Computed values

Compound  Symmetry  Method  Mean atomic volume [Å³ per atom]
Mg$_{2}$SSe  No. 115  r²SCAN  24
InLaMgSr  No. 99  SCAN+rVV10  33
CdZn2STe2  I-4m2  HSE06  28
monoclinic B$_{6}$CuNi$_{5}$  Cm  r²SCAN  9